HSE run on rutile SnO2 (P42/mnm), interstitial Fe, charge +2, 4 unpaired electrons finished: on-site force constant of Fe (softest direction) = 6.5 eV/Å², on-site force constant of Fe (intermediate direction) = 12.4 eV/Å², on-site force constant of Fe (stiffest direction) = 31.3 eV/Å²